| Compound | System | Method | Remark | Result |
|---|---|---|---|---|
| gaseous Cu(acac)2 | from the crystal with space group P21/c, 2 formula units per primitive cell | rev-vdW-DF2 | - | electric dipole moment 0.01 D; lowest harmonic wavenumber 11 1/cm; average Cu–O bond length 1.928 Å |
| pair of neutral He and Zn atoms in vacuum | positive sign corresponds to δ+ on Zn, lowest electronic state obtained | scalar-relativistic r2SCAN | - | μ at 2 Å separation -1.39 D; μ at 2.2 Å separation -0.99 D; μ at 2.4 Å separation -0.68 D; μ at 2.6 Å separation -0.47 D; μ at 2.8 Å separation -0.31 D; μ at 3 Å separation -0.21 D |
| gaseous SnH2(NHMe2) | name: (dimethylamine)dihydridotin | ωB97M-V without VV10//ωB97X-D3(BJ) | - | electric dipole moment 4.63 D |
| pair of neutral Be and Zr atoms in vacuum | positive sign corresponds to δ+ on Zr, lowest electronic state obtained | scalar-relativistic r2SCAN | - | μ at 0.8 Å separation 3.58 D; μ at 0.9 Å separation 3.98 D; μ at 1 Å separation 4.23 D; μ at 1.1 Å separation 4.34 D; μ at 1.2 Å separation 4.31 D; μ at 1.3 Å separation 4.14 D |
| pair of neutral Hf and W atoms in vacuum | positive sign corresponds to δ+ on W, lowest electronic state obtained | scalar-relativistic r2SCAN | - | μ at 0.9 Å separation 0.21 D; μ at 1 Å separation 0.29 D; μ at 1.1 Å separation 0.26 D; μ at 1.2 Å separation 0.10 D; μ at 1.3 Å separation -0.14 D; μ at 1.4 Å separation -0.44 D |
| gaseous CoCp2 | - | PBE0-D3(BJ) | a ground state's spin is unsure | molecular dipole moment 0.00 D; orbital energy of the HOMO -4.39 eV; theoretical H-L gap 3.19 eV; ZPE 439.0 kJ mol⁻¹; entropy at 298 K and standard pressure 394 J/(mol K); harmonic wavenumber of the most intense infrared absorption 801 1/cm |
| gaseous BEtCl2 | name: dichloro(ethyl)borane | ωB97M-V without VV10//ωB97X-D3(BJ) | - | electric dipole moment 1.47 D |
| gaseous ReO3(NEtMe) | - | PBE0-D3(BJ) | - | molecular dipole moment 5.28 D; orbital energy of the HOMO -7.82 eV; theoretical H-L gap 5.28 eV; ZPE 317.4 kJ mol⁻¹; entropy at 298 K and standard pressure 426 J/(mol K); harmonic wavenumber of the most intense infrared absorption 1006 1/cm |